Crystal	Case	Theory	Aluminum-27 nuclear quadrupole coupling eQV_zz/h [MHz]	η_EFG	∫(ρ↑ − ρ↓) dV over the atom's Voronoi cell [electrons]	s-orbital spin population in the atom's PAW sphere [electrons]	PAW-sphere p spin population of the atom [electrons]	Integrated d spin density inside the atomic PAW sphere [electrons]
aluminum nitride AlN	Sb_{N}, charge +1, spin 1/2, about C3v symmetry, nucleus: Al with 4 N at 1.87 to 2.12 Å, 1 Sb at 2.55 Å and 3 Al at 2.61 Å, 2.55 Å from the atom with the most spin	DFT-HSE06	13.4	0.00	0.089	-0.003	0.015	0.017